First-principles data

Q: What does HISS give for near-interface H interstitial in GeO2/Ge(001) (6.3 Å into Ge from interface 1, 2 Ge bonds at q = +1, 1 Ge bonds at q = -1) (remark: one site in one model; a metastable level in HSE06; the same calculation in HSE06 missed its lab check)?
A: The defect level (+1/0) above EV of germanium is 0.84 eV.